First-principles data

1. conversion of SiH4* and Cl* to SiH3* and HCl* on the Si-terminated (210) facet of HfSi (unit cell with b < c < a): RPBE//rev-vdW-DF2 (remark: the path's real top is probably higher; only an estimate, as no saddle converged; a reactant or product has no intact minimum) activation energy relative to the separately adsorbed reactants 2.02 eV
2. reaction Ir(C2H4)2(Cp)* + O* → Ir(C2H4)2* + cyclo[CH(O)CHCHCHCH]* on Ir(211): rev-vdW-DF2 (remark: this method missed its lab check; an adsorbate's ring lies on the surface, and has nearly left its metal; the barrier may be far too high, as the path may not begin at the reactant's lowest pose; only an estimate, as no saddle converged) activation energy relative to the separately adsorbed reactants 2.43 eV
3. reaction TiCl4(a) + H(a) → TiCl3(a) + HCl(a) on Si-terminated (111) C54-TiSi2 precovered to 17.6 H per nm², lateral cell area: 1.36 nm²: rev-vdW-DF2 (remark: this method missed its lab check on clean surfaces' barriers; the surface itself rearranges; the layer has a lower arrangement that the search missed; the barrier may be too high, as the path starts above the reactants' lowest state; the layer rearranges into a higher form than its reference, and a lower one may exist; the search may have missed a lower arrangement of the layer; may include a further rebuilding of the surface) activation energy relative to the separately adsorbed reactants 1.92 eV
4. reaction Rh(acac)(cod)* + O* → Rh(acac)* + cyclo[CH(O)CH2CH2CHCHCH2CH2CH]* on Rh(100), acac: acetylacetonate, cod: 1,5-cyclooctadiene: r2SCAN+rVV10//rev-vdW-DF2 (remark: the same calculation in rev-vdW-DF2 missed its lab check; close to its periodic image, so may depend on the cell's size; only an estimate, as no saddle converged) activation energy relative to the separately adsorbed reactants 2.38 eV
5. elementary step TaI5(ads) + Si(ads) → TaI4(ads) + SiI(ads) on Si-terminated TaSi2(10-12) at a precoverage of 11.8 Si nm⁻², lateral cell area: 1.53 nm²: r2SCAN+rVV10//rev-vdW-DF2 (remark: the same calculation in rev-vdW-DF2 missed its lab check on clean surfaces' barriers; an adsorbed state may be short-lived; the surface itself rearranges; the barrier may be too high, as the path starts above the reactants' lowest state) activation energy relative to the separately adsorbed reactants 1.08 eV
6. reaction between surface-bound Ta(CH3O)4N and one hydrogen adatom to give Ta(CH3O)3N and CH3OH, both adsorbed, on the N-terminated (10-11) face of epsilon-phase TaN: optB88-vdW//rev-vdW-DF2 (remark: the same calculation in rev-vdW-DF2 missed its lab check; the saddle is only one stage's, and another may be higher; a lower path, on which other bonds change too, may exist; a much lower path may exist; DFT didn't follow the whole path) activation energy relative to the separately adsorbed reactants 2.01 eV
7. the reaction Ru(OH)* + H* → Ru* + H2O* on Al/Ru-terminated RuAl(110): rev-vdW-DF2 (remark: this method missed its lab check; the saddle is only one stage's, and another may be higher; DFT didn't follow the whole path) activation energy relative to the separately adsorbed reactants 1.40 eV
8. the reaction Cu(P(CH3)3)(Cp)* + H* → Cu(P(CH3)3)* + CpH* on Al/Cu-terminated η2-CuAl(001) (axes b < c < a): RPBE//rev-vdW-DF2 (remark: the saddle is only one stage's, and another may be higher; DFT didn't follow the whole path) activation energy relative to the separately adsorbed reactants 0.60 eV